HSE06 on r2SCAN geometries gives a Zn atom (bonded to 3 O; to 4 O without the defect; 2.52 Å from the defect) at an O vacancy holding two H (charge +2; as one H on metal and a hydroxyl; the missing O was bonded to 1 In, 1 Ga and 2 Zn; nearest metals Ga at 1.8 Å, In at 2.1 Å, Zn at 2.4 Å, Zn at 2.5 Å and In at 3.5 Å) in amorphous InGaZnO4 generated with a cooling rate of 270 K/ps (remark: such values missed their lab check; a learned potential made the glass) a quadrupole coupling C_Q of ⁶⁷Zn of 51.0 MHz.